Calculated properties

Calculations on AlH3F adsorbed on the Ru (0001) facet with optB88-vdW//rev-vdW-DF2 (remark: the same calculation in rev-vdW-DF2 missed its lab check) yield a formation energy (against Al(s), HF(g) and H2(g)) of -4.61 eV. Calculations on the fourth transition state in the aqueous cleavage of the Si-F bond of SiF3-F by NH3 (3 further explicit waters, etchant at 1 mol/L, associative path; at this point: Si-F breaks and 3 H transfers) with ωB97M-V/SMD//B3LYP-D4 yield a Si-F Wiberg bond order (bond to the leaving group) of 0.14, an intrinsic atomic orbital charge on the central Si of 1.99 e and an intrinsic atomic orbital charge on the leaving F of -0.55 e.